Compound; Space group; System; Theory; Remark; Result
LiZr2Rh3; P4/mmm; -; r2SCAN; -; heat of formation -0.74 eV per atom
β-yttrium pyrosilicate; -; temperature: 300, grain: 20, mass of: Y, mass: 114.8; Boltzmann equation in the hybrid HSE06, with Y's mass set to 114.8; -; "direction-averaged lattice thermal conductivity κ_lat at 300 K from the HSE06 phonon BTE with one element's atomic mass altered 9.14 W/(m K); largest principal value of the HSE06 BTE lattice thermal conductivity tensor at 300 K after mass substitution on one element 11.16 W/(m K); lowest directional κ_L at 300 K from the HSE06 phonon Boltzmann transport equation with one element's mass modified 7.01 W/(m K); ratio of maximum to minimum directional lattice thermal conductivity at 300 K from the Boltzmann transport equation with HSE06 and a modified atomic mass for one element 1.59; average isotopically pure lattice thermal conductivity at 300 K (BTE, HSE06, atomic mass of one element changed) 9.15 W/(m K); average phonon linewidth-to-frequency ratio at 300 K from the HSE06 Boltzmann transport equation with the mass of one element altered 1.57 %"
tetradymite Bi2Te2S; -; temperature: 600, bands: hse06, carriers: holes, doping: 19; strained cells' levels (r2SCAN, without spin-orbit coupling); -; DP constant for holes 4.7 eV
Cu2ZnSiTe4; I-4; (110) surface; r2SCAN+rVV10; may be polar; surface energy σ 0.55 J/m^2
BaRu2O6; P-31m; -; r2SCAN; -; bulk modulus B 100 GPa
SrIn5; P6/mmm; -; phonons alone in r2SCAN, at 300 K; -; electron mean free path λ at 300 K (r2SCAN) 3.7 nm
GaF3; R-3c; -; BSE on r2SCAN; -; "F K-edge linear dichroism 0.33 Mb; Bethe-Salpeter exciton binding energy E_b of the first F 1s absorption peak 0.9 eV"
TiV2O4; P-1; -; r2SCAN+U with independent particles and r2SCAN+U's gap, at long wavelengths; -; "independent-particle birefringence Δn in the long-wavelength limit 1.517; n(0) (IPA) 3.02"
Y3C2; P-3m1; -; vdW-DF-cx; -; "calculated density 4.76 g/cm3; formation energy with respect to competing phases 12 meV per atom; electronic density of states at the Fermi level N(E_F) 0.45 per eV per atom"
NaNb2O4(010); Pbcm; -; r2SCAN; -; workfunction 1.45 eV
CaYCuAs2(11-21); P63mc; -; r2SCAN; -; surface energy σ 1.08 J/m^2
Co2Pt3; I4/mmm; -; r2SCAN, from the Fermi surface; -; average plasma frequency ω_p 6.60 eV